Computed values

Hg4 S1 Te6 Zn3 in R3m, no. 160 / Stillinger-Weber (force field) / bulk modulus B_0: 48 GPa
TiAgCu2 in Pmm2 / SevenNet-0 (machine-learned potential) / bulk modulus B_0: 116 GPa
Y2S3 in P21/m / SOGGA / bulk modulus B_0: 65 GPa
Be1 Cd5 S5 Se1 in Cm, no. 8 / PET-OMat-S+D3(BJ) (machine-learned potential) / bulk modulus B_0: 60 GPa